Calculated properties

According to HSE, Mg2PdAl (P4/mmm) (-3.6% [100] uniaxial strain) has a calculated band gap of 0.00 eV. According to HSE, Hf6InBi (Pm-3) has a calculated band gap of 0.00 eV. At the HSE level, Mg2In4AlZnSn4 (I222) (-1.5% equibiaxial strain in (010), other strain components zero) shows a calculated band gap of 0.00 eV. At the HSE06@PBE level, LiNO3 (lithium nitrate) (R-3c) (+0.5% [1-100] uniaxial strain) shows a calculated band gap of 5.23 eV. According to HSE06+D3(BJ), C20H10N4O2 (P-1) (under 4 GPa pressure) has a calculated band gap of 1.68 eV. At the HSE level, BaSrAg2Te2F2 (P4mm) shows a calculated band gap of 2.29 eV. According to HSE, SrMgZnF6 (P312) (+1% biaxial strain in the (0001) plane) has a calculated band gap of 7.71 eV. According to GW (G0W0 from r²SCAN), Nb2MoO8 (Cmm2) (under 5 GPa pressure) has a calculated band gap of 2.46 eV.